Calculated properties

With r²SCAN+rVV10, we obtain for Rb4Ru3Cl12 (R-3m) an enthalpy of formation of -1.49 eV atom⁻¹.
Calculations on ZnCsP (P63/mmc, #194) with r²SCAN+rVV10 yield a V/N of 27.7 Å3/atom.
With DFT (r2SCAN), we obtain for barium metasilicate (R-3, #148) an enthalpy of formation of -3.13 eV atom⁻¹. Experiment gives BaSiO3 (P212121) a formation enthalpy of -1620.5 kJ/mol (298 K).
With DFT (r2SCAN), we obtain for WHfY2O8 (C2, #5) an enthalpy of formation of -3.41 eV atom⁻¹.